With PBEsol, we obtain for Cs2GeCl2Br2 [I4/mmm] (remark: doubtful: two programs disagree under PBEsol) an orientationally averaged electronic relative permittivity ε<sub>r</sub>,∞ of 4.374 and a n<sub>∞</sub> (orientational average) of 2.091. Calculations on m-ZrO<sub>2</sub> with PBEsol yield an orientationally averaged electronic relative permittivity ε<sub>r</sub>,∞ of 5.309 and a n<sub>∞</sub> (orientational average) of 2.304. Experimentally, it has a refractive index of 2.17 (baddeleyite, at 550 nm, mean index). Experimentally, ZrO2 (phase not stated) has an electronic permittivity of 4.8 (refractive index squared). With r²SCAN, we obtain for SnPbYI<sub>7</sub> [Cm, No. 8] an orientationally averaged electronic relative permittivity ε<sub>r</sub>,∞ of 5.468 and a n<sub>∞</sub> (orientational average) of 2.338. With r²SCAN, we obtain for Li<sub>2</sub>SnO<sub>3</sub> [Cmmm, No. 65] an orientationally averaged electronic relative permittivity ε<sub>r</sub>,∞ of 3.392 and a n<sub>∞</sub> (orientational average) of 1.842. With PBEsol, we obtain for In<sub>4</sub>Bi<sub>3</sub>SbS<sub>12</sub> [Pm, No. 6] an orientationally averaged electronic relative permittivity ε<sub>r</sub>,∞ of 10.47 and a n<sub>∞</sub> (orientational average) of 3.236. Calculations on SrCa3Cl4Br4 [Cm] with r²SCAN yield an orientationally averaged electronic relative permittivity ε<sub>r</sub>,∞ of 2.971 and a n<sub>∞</sub> (orientational average) of 1.724. With PBEsol, we obtain for LiScPb<sub>2</sub>O<sub>6</sub> [R3, No. 146] (-0.8% [11-20] uniaxial strain) (remark: doubtful) an orientationally averaged electronic relative permittivity ε<sub>r</sub>,∞ of 6.273 and a n<sub>∞</sub> (orientational average) of 2.505. With PBEsol, we obtain for ordered CsI<sub>2.5</sub>Cl<sub>0.5</sub> [R-3m, No. 166] an orientationally averaged electronic relative permittivity ε<sub>r</sub>,∞ of 4.830 and a n<sub>∞</sub> (orientational average) of 2.198.